Formula, Symmetry, System, Functional, Energy released on reacting with solid Si [eV per Si atom], Mass of Si taken up in step 1 relative to initial sample mass [%]
double perovskite Ca2AlNbO6, -, -, r2SCAN, 1.34, 4.7
La3SiBi2, C2/m, species: Si, r2SCAN, 0.63, 1.1
monoclinic LaTaO4, -, -, r2SCAN, 0.76, 13.5
ZrTa2B6, P6_3/mmc, species: Si, r2SCAN, 0.03, 3.6
double perovskite Ba2ScTaO6, Fm-3m, -, r2SCAN, 0.52, 8.7